Crystal  Symmetry  Method  Remark  E_f [eV per atom]
CrNiSb  P-62m  PBEsol  -  0.07
NbW2TiSe8  P3m1  r2SCAN  doubtful: it includes the strain energy of another functional's geometry  -0.81